DFT results

A Mo_Y center in tetragonal YC2 (sublattice concentration 1/16) was studied in PBEsol, where its substitutional energy equals 3.63 eV. Within SevenNet-l3i5 (machine-learned potential), an As_Mn center in CsCl-type NiMn (sublattice concentration 1/16) is found to have a substitutional energy of 0.00 eV.